According to PBEsol, BiVSe4 (P2_1/m) (P21/m symmetry prior to optimization) has a density of 5.624 g/cm³, an average nearest-neighbor distance of 2.347 Å, a cell parameter a of 5.981 Å, a unit-cell parameter b of 9.611 Å, a c-axis lattice parameter of 6.074 Å and a β (conventional cell) of 103.1 deg. According to PBEsol, hafnium germanate (Cmmm) has a density of 7.983 g/cm³, an average nearest-neighbor distance of 1.937 Å, a cell parameter a of 6.500 Å, a unit-cell parameter b of 6.627 Å, a c-axis lattice parameter of 3.043 Å and a mean Ge-site bond distance (CN = 6) of 1.933 Å.